| Crystal | Space group | System | Functional | Remark | Result |
|---|---|---|---|---|---|
| (2×2)-O_hcp/Ru(0001) at θ_O = 0.25 | - | N atom (bonded to 3 C) of intact adsorbed NEt3, 0.99 nm⁻² coverage | r2SCAN+rVV10 | - | N-C bond length (min) 1.41 Å; d$_{max}$(N–C) 1.46 Å; height above the topmost non-hydrogen atom of the adsorbate-free surface 2.6 Å |
| gas-phase electron-impact dissociative ionization CI$_{2}$ + e⁻ → I⁺ + CI + 2e⁻ | - | - | CCSD(T)//ωB97X-D3(BJ) | - | thermodynamic threshold (T = 0 K) 12.30 eV |
| AlH$_{2}$(N(CH$_{3}$)$_{2}$)* → AlH$_{2}$* + N(CH$_{3}$)$_{2}$* on the Al-terminated RuAl(100) surface | - | - | rev-vdW-DF2 | this method puts whole depositions too far uphill | reaction energy for separately adsorbed reactants and products 0.70 eV |
| 1,2,4-triazole adsorbed on Co(0001), with a full layer of H in fcc hollows | - | adsorbed as the whole molecule, 1.19 per square nanometre | r2SCAN+rVV10 | not checked against measurements | electronic adsorption energy ΔE$_{ads}$, exothermic negative -0.42 eV |
| α-quartz SiO$_{2}$ | P3$_{2}$21, trigonal | F$_\text{O}$–P$_\text{Si}$ pair, charge -1, spin 1/2, about C1 symmetry, nucleus: Si with 4 O at 1.59 to 1.63 Å, 4.38 Å from the atom with the most spin | hybrid DFT (HSE06) | this charge is never the stable one; the isotropic part lacks core polarization | A$_{iso}$(²⁹Si) -36.0 MHz; anisotropic ²⁹Si hyperfine constant b (A∥ = a + 2b) -1.56 MHz |
| gaseous PH2(OSiMe3) | - | name: (trimethylsiloxy)phosphine | r2SCAN-D4//ωB97X-D3(BJ) | not checked against measurements; the ion is at best metastable | EA_ad -0.30 eV; negative-ion vertical detachment energy 2.04 eV |
| gas-phase dissociative electron attachment e⁻ + SiH(NMe2)2 → Si(NMe2)2 + H⁻ | - | - | ωB97M-V//ωB97X-D3(BJ) | not checked against measurements | thermodynamic threshold (T = 0 K) 0.97 eV |
| CuAu-ordered GaAlAs2 | P-4m2 | Ti on Ga's site, an ordered alloy | r2SCAN with HSE06 band edges | this method missed its lab check | max. stable charge state q 1 e; lowest charge state that is stable -1 e |
| aqueous-phase reaction between H$_{2}$O and Ge(OH)$_{2}$(OGeH$_{3}$)$_{2}$ forming GeH$_{3}$(OH) and Ge(OH)$_{3}$(OGeH$_{3}$) | - | undissociated species, c = 1 mol/L, pure H2O as implicit solvent only | PBE0-D3(BJ)/SMD//B3LYP-D4 | checked against only a few measurements | free-energy change ΔG from reactants to products at 25 °C -5.3 kJ/mol |
| fcc Cu [111]-tilt asymmetric GB (0 1 $\bar{1}$)/($\bar{5}$ 8 $\bar{3}$) (38.2°) | - | - | DFT (r2SCAN) | - | circumradius of the largest empty Delaunay sphere through the nuclei 1.96 Å |
| amorphous oxide of Ga and Zn in the atomic ratio 5:1 | - | Ga atom (neighbours O at 1.78, 1.84, 1.90 and 1.91 Å; nearest metal Ga at 2.92 Å; 4.43 Å from the defect) at an O vacancy (charge +1; the missing O was bonded to 3 Ga; nearest metals Ga at 1.5 Å, Ga at 1.9 Å, Ga at 2.2 Å, Ga at 3.2 Å and Ga at 3.6 Å) | DFT (r2SCAN) | a learned potential made the glass; this form is never the stable one in HSE06 | l = 0 component of the spin population in the atom's PAW augmentation sphere 0.001 electrons; p-projected spin density integrated over the atomic PAW sphere 0.002 electrons; atomic d spin population ρ$_{d}$ within the PAW radius 0.001 electrons |
| a shorted capacitor of wurtzite Al0.67Sc0.33N (0001) between Al(111) electrodes | - | 8 cation planes thick, ordered alloy with zigzag chains of the rarer cation, fcc Al strained to fit the film, abrupt single-domain model, with 1 N added for each outermost cation at its top interface, polarized away from the top interface | r2SCAN+rVV10 | not checked against measurements; an electrode reconstructed; an electrode reconstructed in the reference capacitor | Φ$_{n}$(top interface) − Φ$_{n}$(stoichiometric top interface) 0.54 eV |
| loss of one Cl atom from adsorbed MoOCl to the surface, forming MoO* and Cl*, on Si-terminated MoSi$_{2}$(112) in the tetragonal phase | - | - | rev-vdW-DF2 | this method puts whole depositions too far uphill | reaction energy for separately adsorbed reactants and products 0.13 eV |
| amorphous oxide of Ga and Zn in the atomic ratio 2:1 | - | O atom (bonded to 1 Ga and 2 Zn; 3.77 Å from the defect) at interstitial H (charge +1; as a hydroxyl; nearest metals Ga at 2.4 Å, Ga at 2.5 Å, Zn at 2.8 Å, Zn at 2.9 Å and Zn at 3.3 Å) | LAK on r2SCAN geometries | such values missed their lab check; a learned potential made the glass; includes a lasting rearrangement of the glass | oxygen-17 quadrupolar coupling C_Q 3.69 MHz |
| bare W(110) | - | reaction HfCp2Me2 → Hf(C5H5)2Me* + Me* (HfCp2Me2 = bis(cyclopentadienyl)dimethylhafnium) at a full inhibitor layer of ethanol (bound by EtOH → C2H5O* + ½ H2; 6.7 per nm²), 1.48 nm² cell | r2SCAN+rVV10 | its electronic state is in doubt; the inhibitors move aside, over an unknown barrier | Hf–C distance between the reacting atoms in the transition state 3.53 Å; C–W distance between the reacting atoms in the transition state 3.28 Å |
| Zr(NMe2)4 adsorbed on Si(111), with one H on each top Si atom | - | coverage 0.87 per nm², intact | r2SCAN+rVV10 | not checked against measurements | electronic adsorption energy ΔE$_{ads}$, exothermic negative -0.59 eV |